First-principles data

| formula | space group | case | theory | remark | result |
|---|---|---|---|---|---|
| the transition state for diffusion of H into the Mo(111) surface | - | 1.9 H atoms/nm², between its most stable site up to 2.15 Å deep and that 2.15 to 4.3 Å deep | rev-vdW-DF2 | - | ν⊥(H) (lower of two modes perpendicular to the path, fixed host) 1272 cm^-1; larger of the two hydrogen normal-mode frequencies transverse to the reaction path with the host immobilized 2030 cm^-1 |
| zincblende Si0.5Ge0.5 | F-43m | Pd replacing Si, an ordered alloy, charge -1, spin 1/2, about C1 symmetry, nucleus: Ge with 4 Si at 2.40 to 2.41 Å, 6.13 Å from the atom with the most spin | r²SCAN on HSE06 geometries | not the lowest state that a search found; the ground state is unsure; sensitive to the k-mesh; rough, as it's sensitive to the k-mesh; the isotropic part lacks core polarization | isotropic ⁷³Ge hyperfine constant -14.0 MHz; uniaxial part (A∥ − A_iso)/2 of the Ge-73 hyperfine tensor -1.70 MHz |
| additional sodium atom in the amorphous NbN matrix | - | relaxation started from the biggest holes in the network, averaged over sites | PBEsol on r²SCAN geometries | the same calculation in r2SCAN missed its lab check; a learned potential made the glass; an estimate, as the glass settled further at some sites; the glass settled further at some sites; single hops understate the barrier to diffusion | E_sol at the TS of the minimum-barrier hop (vs. bulk Na) 2.88 eV |
| bare α-Al2O3(1-102) | - | ordered monolayer of the phosphonic acid C4H11O3P (R-PO(OH)2 → RPO3H* + H*, R = butyl, H* on a surface anion) | r²SCAN+rVV10 on rev-vdW-DF2 geometries | this kind of calculation missed its lab check; at one density or more, protons moved, so the layer isn't quite the equation's product | grafting density σ with the lower energy per molecule (tested at 2.74 and 4.11) 2.74 molecules/nm² |
| bond scission of adsorbed OCFO that gives CFO* and O* on copper (111) | - | - | optB88-vdW//rev-vdW-DF2 | not checked against measurements | reaction energy relative to isolated adsorbed species, without coadsorbate interactions 1.30 eV |
| amorphous Ga-Zn-O with Ga:Zn = 1:1 | - | O atom (bonded to 1 Ga and 3 Zn; 3.13 Å from the defect) at an O vacancy holding one H (charge -1; as H on metal; the missing O was bonded to 2 Ga and 1 Zn; nearest metals Ga at 1.2 Å, Ga at 1.8 Å, Zn at 2.1 Å, Ga at 3.4 Å and Ga at 3.7 Å) | DFT-r2SCAN | such values missed their lab check; a learned potential made the glass; metals trap two of the electrons | ¹⁷O quadrupolar coupling constant C_Q 2.34 MHz; asymmetry ηQ of the quadrupole coupling tensor 0.16 |
| the gas-phase oxidative addition RhCl(CO)2 + HF → RhHClF(CO)2 | - | - | ωB97X-D3(BJ) | - | charge on the rhodium centre in the product by Hirshfeld partitioning 0.42 e |
| Ta5N6 | P63/mcm | Be on N's site | optB86b-vdW on r²SCAN geometries | not checked against measurements | solution energy of Be relative to bulk Be and N2 3.20 eV |
| HNMe2 adsorbed on α-cristobalite SiO2(101) with 4.9 Cl per nm² | - | molecularly adsorbed at 0.61 per nm² | r²SCAN+rVV10 | - | shortest adsorbate-surface H(ads)···Cl(surf) contact (non-bonded) 2.85 angstrom |
| reaction Ru(CH2CHCHCH2)(PhEt)* → Ru(cyclo[C(CHCH3)CHCHCHCHCH])(CH2CHCHCH2)* + H* on Ru(0001) precovered with 7.5 O per nm² | - | 1.59 nm² cell, PhEt: ethylbenzene | harmonic transition-state theory on RPBE//rev-vdW-DF2 | may be too fast, as any rise to the separated fragments isn't counted | log10 of the reactive sticking coefficient at 300 °C, neglecting site blocking by the layer -16.1 |
| Co(0001) (clean surface) | - | O atom (bonded to C; one of 3 alike) of intact adsorbed W(CO)6, adsorption density 1.19 nm⁻² | r²SCAN on r²SCAN+rVV10 geometries | at best metastable, as a reacted form is lower; a charge-transfer final state, so the main line may lie higher | Bader charge on O in the core-hole state, including the charge of the hole -0.72 e; adsorbate Bader electron gain in the core-hole state (overstates charge transfer) 0.87 |
| TS2 (Ti(OH)3-OTi(OH)3 + H3PO4, Ti–O cleavage, TiO2 cluster model, aq.) | - | 1 further explicit water, etchant at 1 mol/L, a path on which the metal first binds the new group; at this point: H transfer | B3LYP-D4/C-PCM | - | titanium–oxygen separation along the bond to the leaving group 1.973 angstrom; abs(ν_imag) 725 cm^-1 |